First-principles data

germanium-I, substitutional Pb atom (Pb_Ge), neutral / DFT (r2SCAN) / nearest-neighbor Pb–Ge distance (4 Ge atoms): 2.64 Å / k_stretch(Pb–Ge) for the 4 nearest Ge atoms: 7.1 eV/Å²